Computed values

Calculations on BiIn5Se (No. 156) with r2SCAN+rVV10 yield a ρ of 7.07 g/cm^3, an E_hull (compound itself excluded from the hull) of 48 meV per atom, a cohesive energy of 2.79 eV atom⁻¹ and a D(E_F) of 0.31 per eV per atom.
With r2SCAN, we obtain for TiIrO4 (Pc) a ρ of 7.93 g/cm^3, an E_hull (compound itself excluded from the hull) of 67 meV per atom and a cohesive energy of 5.93 eV atom⁻¹.
With r2SCAN, we obtain for InMgO2 (No. 139) a ρ of 5.06 g/cm^3, an E_hull (compound itself excluded from the hull) of 42 meV per atom and a cohesive energy of 4.67 eV atom⁻¹.
With r2SCAN+rVV10, we obtain for PtNiS2 (No. 26) a ρ of 8.44 g/cm^3, an E_hull (compound itself excluded from the hull) of 28 meV per atom and a cohesive energy of 4.78 eV atom⁻¹.
Calculations on TaSiO4 (Pmma) with r2SCAN yield a ρ of 6.02 g/cm^3, an E_hull (compound itself excluded from the hull) of 185 meV per atom, a cohesive energy of 6.78 eV atom⁻¹ and a D(E_F) of 0.08 per eV per atom.
With r2SCAN, we obtain for MoTa2N5 (No. 71) a ρ of 9.31 g/cm^3, an E_hull (compound itself excluded from the hull) of 231 meV per atom, a cohesive energy of 6.47 eV atom⁻¹ and a D(E_F) of 0.14 per eV per atom.
Calculations on Ac2NI3 (No. 60) with vdW-DF-cx yield a ρ of 6.87 g/cm^3 and an E_hull (compound itself excluded from the hull) of 8 meV per atom.
Calculations on SnCu3Li5Na6Te9 (No. 20) with HSEsol yield a ρ of 4.55 g/cm^3 and an E_hull (compound itself excluded from the hull) of 39 meV per atom.
With r2SCAN+rVV10, we obtain for AlO4N (No. 2) a ρ of 2.75 g/cm^3, an E_hull (compound itself excluded from the hull) of 73 meV per atom and a cohesive energy of 4.78 eV atom⁻¹.
With r2SCAN, we obtain for AgNaF2 (No. 156) a ρ of 4.99 g/cm^3, an E_hull (compound itself excluded from the hull) of 34 meV per atom and a cohesive energy of 3.45 eV atom⁻¹.
Calculations on V2CuO4 (No. 15) with r2SCAN+U yield a ρ of 5.14 g/cm^3 and an E_hull (compound itself excluded from the hull) of 64 meV per atom.
With r2SCAN+U, we obtain for Mg3MoO6 (P-1) (no spin) a ρ of 4.18 g/cm^3.
Calculations on Sc3Si4Bi3 (P21/c) with r2SCAN+rVV10 yield a ρ of 6.36 g/cm^3, an E_hull (compound itself excluded from the hull) of 68 meV per atom, a cohesive energy of 4.42 eV atom⁻¹ and a D(E_F) of 0.41 per eV per atom.
Calculations on Hf3LaAs4 (No. 194) with r2SCAN+rVV10 yield a ρ of 9.33 g/cm^3, an E_hull (compound itself excluded from the hull) of 29 meV per atom, a cohesive energy of 5.88 eV atom⁻¹ and a D(E_F) of 0.32 per eV per atom.
Calculations on MoNbZrS5 (No. 8) with r2SCAN+rVV10 yield a ρ of 4.89 g/cm^3, an E_hull (compound itself excluded from the hull) of 10 meV per atom and a cohesive energy of 5.65 eV atom⁻¹.
With r2SCAN, we obtain for WC-type OsB a ρ of 16.18 g/cm^3, a cohesive energy of 7.42 eV atom⁻¹ and a D(E_F) of 0.237 per eV per atom.
With r2SCAN+U, we obtain for V3NbO8 (No. 5) a ρ of 4.91 g/cm^3 and an E_hull (compound itself excluded from the hull) of 14 meV per atom.
With r2SCAN, we obtain for Mn2GeO4 (No. 111) a ρ of 4.22 g/cm^3 and a cohesive energy of 4.92 eV atom⁻¹. Experimentally, Mn2GeO4 (δ, Sr2PbO4 type, Pbam) has a density of 5.68 g/cm³ (X-ray density).
With r2SCAN, we obtain for HgBrF2 (P21/c) a ρ of 5.91 g/cm^3, an E_hull (compound itself excluded from the hull) of 100 meV per atom and a cohesive energy of 2.00 eV atom⁻¹.
Calculations on Hf4VC3S2 (P-3m1) with PBEsol yield a ρ of 10.75 g/cm^3, an E_hull (compound itself excluded from the hull) of 110 meV per atom and a D(E_F) of 0.28 per eV per atom.
Calculations on Sr3NiSi5 (P-62m) with r2SCAN yield a ρ of 3.83 g/cm^3, an E_hull (compound itself excluded from the hull) of -36 meV per atom and a D(E_F) of 0.37 per eV per atom.
Calculations on Pa2W3Si4 (P21/c) with r2SCAN yield a ρ of 12.30 g/cm^3, an E_hull (compound itself excluded from the hull) of -48 meV per atom, a cohesive energy of 6.54 eV atom⁻¹ and a D(E_F) of 0.76 per eV per atom.
With r2SCAN, we obtain for InSi6 (No. 63) a ρ of 3.47 g/cm^3, an E_hull (compound itself excluded from the hull) of 204 meV per atom, a cohesive energy of 4.14 eV atom⁻¹ and a D(E_F) of 0.34 per eV per atom.
With r2SCAN, we obtain for OsBaO3 (No. 194) a ρ of 9.11 g/cm^3, an E_hull (compound itself excluded from the hull) of 50 meV per atom, a cohesive energy of 5.68 eV atom⁻¹ and a D(E_F) of 0.22 per eV per atom.